DFT results

When interstitial O in amorphous In-Ga-Zn oxide (In:Ga:Zn = 1:3:2) (at a site where it rests at charge 0 as a peroxide ion, with O bonded to Ga at 1.87 Å, Zn at 2.06 Å, Zn at 2.44 Å, and O bonded to Zn at 1.94 Å, Zn at 1.99 Å) is calculated with HISS (remark: a learned potential made the glass; not checked against measurements, and a related check on crystals missed; a single hole may be bound too weakly; one site in one model), the effective correlation energy U is -1.72 eV. We ran ωB97M-V//ωB97X-D3(BJ) on the gas-phase ion-pair formation e⁻ + Ir(MeCp)(C4H6) → Ir(C4H6)⁺ + MeCp⁻ + e⁻ (ligand: butadiene) (remark: not checked against measurements) and found that its thermochemical threshold energy at 0 K is 10.13 eV. We ran r²SCAN on r²SCAN+rVV10 geometries on a Si atom (in C4H11NSi; bonded to H and N, and to 2 Ru and Al of the surface) of reacted SiH3(NEt2) (split into C4H11NSi (on Al and Ru) and 2 × H (on Ru)) on bare RuAl(110) (coverage 1.00 per nm²) (remark: other products may be lower) and found that its Bader charge of Si (ground state) is 1.66 e, its Bader charge of Si (with the core hole, counting its charge) is 0.65 e and its adsorbate's gain of Bader electrons with the core hole (which overstates the charge transfer) is 1.53. When N(CH3)2* + N2H4* → HN(CH3)2* + NH2NH* on Mo(110) is calculated with r²SCAN+rVV10//rev-vdW-DF2 (remark: the same calculation in rev-vdW-DF2 missed its lab check), the activation barrier from the separately adsorbed reactants is 0.63 eV.